formula  space group  case  method  remark  result
α-quartz silica  P3221  complex of the H interstitial and Mg incorporated on the Si sublattice, ground-state configuration in each charge state  DD-r²SCAN  not checked against measurements  relaxation volume of the defect with charge -1, electron chemical potential at the VBM 18.8 Å³; relaxation volume ΔV_rel of the -1 charge state, Fermi energy at the conduction band edge -1.9 Å³; ∂E^f/∂ε_biax, (001) plane, tensile ε > 0, q = -1, EF = VBM -112 meV/%; rate of change of the formation energy with uniaxial-stress tensile strain along [100], q = -1, Fermi energy at the valence band edge, lowest value over orientations -75 meV/%; maximum strain derivative of the defect formation energy over orientations, uniaxial tension along [100], charge state -1, Fermi level at the VBM -2 meV/%
zinc-blende InP  F-43m  Sn on In's site next to a vacancy of In, in its lowest form at each charge  r2SCAN  -  relaxation volume of the defect with charge -1, electron chemical potential at the VBM -17.7 Å³; relaxation volume ΔV_rel of the -1 charge state, Fermi energy at the conduction band edge -31.4 Å³; lowest (most negative or least positive) strain derivative of the formation energy among defect orientations, (001) biaxial tension, charge state -1, Fermi level at the valence band maximum 48 meV/%; (dE_f/dε_∥)_max over orientations, (001) biaxial strain, tension positive, q = -1, EF = E_VBM 79 meV/%; rate of change of the formation energy with uniaxial-stress tensile strain along [110], q = -1, Fermi energy at the valence band edge, lowest value over orientations 19 meV/%; maximum strain derivative of the defect formation energy over orientations, uniaxial tension along [110], charge state -1, Fermi level at the VBM 55 meV/%
4H-silicon carbide  -  complex of Be incorporated on the Si sublattice and Be incorporated on the Si sublattice, ground-state configuration in each charge state  HSE06  the pair may not be bound; not checked against measurements  relaxation volume of the defect with charge -2, electron chemical potential at the VBM -0.6 Å³; relaxation volume ΔV_rel of the -2 charge state, Fermi energy at the conduction band edge -1.4 Å³; ∂E^f/∂ε_biax, (001) plane, tensile ε > 0, q = -2, EF = VBM 119 meV/%; rate of change of the formation energy with uniaxial-stress tensile strain along [100], q = -2, Fermi energy at the valence band edge, lowest value over orientations 7 meV/%; maximum strain derivative of the defect formation energy over orientations, uniaxial tension along [100], charge state -2, Fermi level at the VBM 109 meV/%
ordered Hf0.5Zr0.5O2  Pc  complex of C incorporated on the O sublattice and C incorporated on the O sublattice, ordered phase of the alloy, minimum-energy defect configuration at each q  r2SCAN  not checked against measurements  relaxation volume of the defect with charge -2, electron chemical potential at the VBM 7.1 Å³; relaxation volume ΔV_rel of the -2 charge state, Fermi energy at the conduction band edge 3.0 Å³; ∂E^f/∂ε_biax, (001) plane, tensile ε > 0, q = -2, EF = VBM -20 meV/%; slope of defect formation energy vs. tensile strain, uniaxial stress along [100], charge -2, Fermi level at the valence band edge -42 meV/%
ferroelectric orthorhombic hafnium oxide  -  complex of the H interstitial and Ta incorporated on the Hf sublattice, ground-state configuration in each charge state  DD-r²SCAN  the pair may not be bound; not checked against measurements  relaxation volume of the defect with charge +2, electron chemical potential at the VBM -1.6 Å³; relaxation volume ΔV_rel of the +2 charge state, Fermi energy at the conduction band edge 2.0 Å³; ∂E^f/∂ε_biax, (001) plane, tensile ε > 0, q = +2, EF = VBM 30 meV/%; slope of defect formation energy vs. tensile strain, uniaxial stress along [100], charge +2, Fermi level at the valence band edge -42 meV/%
C  Fd-3m  Be on C's site next to Be on C's site, in its lowest form at each charge  DD-r²SCAN  -  relaxation volume of the defect with charge -1, electron chemical potential at the VBM 6.9 Å³; relaxation volume ΔV_rel of the -1 charge state, Fermi energy at the conduction band edge 6.0 Å³; lowest (most negative or least positive) strain derivative of the formation energy among defect orientations, (001) biaxial tension, charge state -1, Fermi level at the valence band maximum -388 meV/%; (dE_f/dε_∥)_max over orientations, (001) biaxial strain, tension positive, q = -1, EF = E_VBM -346 meV/%; rate of change of the formation energy with uniaxial-stress tensile strain along [110], q = -1, Fermi energy at the valence band edge, lowest value over orientations -309 meV/%; maximum strain derivative of the defect formation energy over orientations, uniaxial tension along [110], charge state -1, Fermi level at the VBM -75 meV/%
wurtzite GaN  P63mc  Ca on Ga's site next to interstitial F, in its lowest form at each charge  r2SCAN  not checked against measurements  relaxation volume of the defect with charge -2, electron chemical potential at the VBM 19.0 Å³; relaxation volume ΔV_rel of the -2 charge state, Fermi energy at the conduction band edge 7.6 Å³; ∂E^f/∂ε_biax, (001) plane, tensile ε > 0, q = -2, EF = VBM -341 meV/%; rate of change of the formation energy with uniaxial-stress tensile strain along [100], q = -2, Fermi energy at the valence band edge, lowest value over orientations -124 meV/%; maximum strain derivative of the defect formation energy over orientations, uniaxial tension along [100], charge state -2, Fermi level at the VBM -98 meV/%
α-Al2O3  R-3c  C on O's site next to C on O's site, in its lowest form at each charge  DD-r²SCAN  not checked against measurements  relaxation volume of the defect with charge +2, electron chemical potential at the VBM 11.2 Å³; relaxation volume ΔV_rel of the +2 charge state, Fermi energy at the conduction band edge 27.3 Å³; ∂E^f/∂ε_biax, (001) plane, tensile ε > 0, q = +2, EF = VBM -182 meV/%; rate of change of the formation energy with uniaxial-stress tensile strain along [100], q = +2, Fermi energy at the valence band edge, lowest value over orientations -95 meV/%; maximum strain derivative of the defect formation energy over orientations, uniaxial tension along [100], charge state +2, Fermi level at the VBM -46 meV/%